DFT results

crystal & symmetry & system & theory & lowest zone-center optical phonon frequency (negative if imaginary) [cm^-1] \\
\hline
wurtzite InP & P63mc & -1.6% uniaxial strain along [1-100] & PBE & 46.73 \\
corundum-type In2O3 & R-3c & - & PBE & 117.0 \\
PbCdTe2 & R-3m & - & LDA & 65.56 \\
hexagonal WC & P-6m2 & under biaxial strain of -2% in the (0001) plane & PET-OMat-S (machine-learned potential) & 593.5 \\